First-principles data

When monoclinic In8TeSeS6 (space group Cm, No. 8) ((010) in-plane biaxial strain of -1.5%) is calculated with PET-OMat-S (machine-learned potential), the volume is 27.5 Å³/atom.